First-principles data

## MoTe2 (P-6m2, no. 187), 300 K
r2SCAN+rVV10 results
50% quantile of the κL-weighted phonon frequency distribution for a 100 nm grain size: 63 cm⁻¹
90% quantile of the κL-weighted phonon frequency distribution for a 100 nm grain size: 101 cm⁻¹

## HgZn3S4 (P-43m, no. 215)
r²SCAN results
volume per atom: 21 Å3/atom

## SrV2O6 (Pnma, no. 62)
r²SCAN results
mean linear expansion coefficient α at 100 K: 6.5 ×10⁻⁶ K⁻¹
mean linear expansion coefficient α at 200 K: 9.9 ×10⁻⁶ K⁻¹
mean linear expansion coefficient α at 300 K: 11.2 ×10⁻⁶ K⁻¹
mean linear expansion coefficient α at 400 K: 11.9 ×10⁻⁶ K⁻¹
mean linear expansion coefficient α at 500 K: 12.2 ×10⁻⁶ K⁻¹
mean linear expansion coefficient α at 700 K: 12.6 ×10⁻⁶ K⁻¹

## Mg2HgZnS4 (I-42m, no. 121)
r²SCAN results
phonon cut-off frequency ν_max: 399 cm⁻¹
frequency of the highest longitudinal optical (LO) mode at the Γ point: 398 cm⁻¹
mean phonon frequency: 214 cm⁻¹
first-moment Debye temperature: 411 K
maximum phonon gap: 18 cm⁻¹
zero-point vibrational energy: 39.8 meV/atom

## Y6MgSi2S14 (P3, no. 143)
r²SCAN results
volume per atom: 21 Å3/atom

## Mg2HgS3 (Fdd2, no. 43)
r²SCAN results
rms atomic displacement of magnesium per Cartesian direction at 0 K: 0.060 Å
rms atomic displacement of mercury per Cartesian direction at 0 K: 0.045 Å
rms atomic displacement of sulfur per Cartesian direction at 0 K: 0.054 Å

## metamunirite (NaVO3), mobile electrons
r2SCAN + spin-orbit coupling results
remark: The electrons are so heavy that they may hop rather than move in bands, which the calculation assumes
absolute Seebeck coefficient S(T = 300 K) at doping level N = 1e+18 cm⁻³: -793 μV/K
absolute Seebeck coefficient S(T = 300 K) at doping level N = 1e+19 cm⁻³: -595 μV/K
absolute Seebeck coefficient S(T = 300 K) at doping level N = 1e+20 cm⁻³: -398 μV/K
absolute Seebeck coefficient S(T = 300 K) at doping level N = 1e+21 cm⁻³: -209 μV/K

## BiTiRuO6 (P312, no. 149)
r2SCAN and HSE06 results
maximum longitudinal piezoelectric stress coefficient: 0.74 C m⁻²
maximum longitudinal piezoelectric strain coefficient: 6.7 pC/N
maximum shear piezoelectric charge constant: 15.5 pC/N
hydrostatic charge coefficient dh (absolute value): 0.0 pC/N
maximum g33 over all directions: 14.3 mV m/N
highest electromechanical coupling constant K² (thickness mode): 0.4 %

## MgCdS2 (I41/amd, no. 141), 300 K
r²SCAN results
lattice thermal conductivity (κl) along [100]: 3.9 W/(m K)
κ_lat (b axis): 3.9 W/(m K)
κL,c: 3.1 W/(m K)

## V2O3 (Iba2)
r2SCAN+U results
phonon cut-off frequency ν_max: 695 cm⁻¹
frequency of the highest longitudinal optical (LO) mode at the Γ point: 688 cm⁻¹
mean phonon frequency: 390 cm⁻¹
first-moment Debye temperature: 748 K
maximum phonon gap: 0 cm⁻¹
zero-point vibrational energy: 72.5 meV/atom
measured: V2O3 (α-Al2O3 type (trigonal), R-3c): Debye temperature 625.2 K (single crystal, 298 K, from elastic constants, from Hill average moduli, ultrasonic pulse)

## GdS2 (P21/c, no. 14)
HSE results
ε_inf: 7.88
refr. index: 2.81
birefringence: 0.355
reflectivity below the band gap: 0.225
electronic polarizability αe: 10.3 Å³ per formula unit

## C6H15NO8 (P21)
r2SCAN+rVV10 and r2SCAN results
C46: 1.8 GPa

## Ag3SeO3F3 (R3, no. 146), p-type carriers
HSE06 + spin-orbit coupling results
peak τ-scaled power factor σS²/τ at 300 K: 16 ×10¹⁰ W/(m K² s)
peak τ-scaled power factor σS²/τ at 600 K: 17 ×10¹⁰ W/(m K² s)
peak τ-scaled power factor σS²/τ at 900 K: 15 ×10¹⁰ W/(m K² s)

## Y5Ge4 (Cmce, no. 64), 600 K
r²SCAN results
50% quantile of the κL-weighted phonon frequency distribution for a 100 nm grain size: 55 cm⁻¹
90% quantile of the κL-weighted phonon frequency distribution for a 100 nm grain size: 136 cm⁻¹

## Ba3SeF3 (R-3), at 300 K
r2SCAN+rVV10 results
50% quantile of the κL-weighted phonon frequency distribution for a 100 nm grain size: 41 cm⁻¹
90% quantile of the κL-weighted phonon frequency distribution for a 100 nm grain size: 85 cm⁻¹

## EuZrS3 (Pnma, no. 62)
r²SCAN results
average Eu vibrational frequency ωav: 80 cm⁻¹
average Zr vibrational frequency ωav: 154 cm⁻¹
average S vibrational frequency ωav: 223 cm⁻¹